Calculated properties

* HfTa2MoC4 [Pmm2]: PET-OMAD-S (machine-learned potential) (remark: without LO-TO splitting) maximum zone-center phonon frequency (no LO-TO splitting) 695 cm^-1
* Ca2Y2CP2 [P-6m2]: AM05 calculated band gap Eg 0.0 eV
* Na3AsS4 [I-43m]: GGA-PBEsol volume per atom 21 A^3/atom
* ordered AlAs0.125P0.375Sb0.5 [R3m], uniaxial strain ∥ [11-20]: +3%: GGA-PBE (remark: doubtful: it includes the strain energy of another functional's geometry) strain-induced change in total energy 1.101 meV/atom
* C16 Zr2Ni [I4/mcm], +1.6% (001) biaxial strain: TPSS calculated band gap Eg 0.0 eV [measured: unstrained Zr2Ni (I4/mcm): band gap 0 eV (a metal, no gap)]
* NbW3Se8 [Pmm2]: rev-vdW-DF2 DOS near EF (about ±0.4 eV) 0.313 states/eV per atom
* 1T-HfSe2, [11-20]–[0001] shear strain: +3.6%: rev-vdW-DF2 (remark: doubtful) electron effective mass 0.43 m_e
* TaWC [P3m1]: GGA-PBEsol volume per atom 13 A^3/atom